rhombohedral AlRuSc$_2$O$_6$ (R$\bar{3}$, #148) | WC | magnetic moment: 0.10 μB per atom
hexagonal Ni$_3$LuSi$_2$ (P6/mmm, #191) | r²SCAN | volume: 13.4 Å³ per atom
MgNi4Zn3 (P4/mmm) | optB86b-vdW | volume: 12.2 Å³ per atom
orthorhombic GeTiO$_3$ (Amm2, #38) | MACE-MPA-0 (machine-learned potential) | lowest optical phonon at the zone centre (negative if imaginary): -204.4 cm⁻¹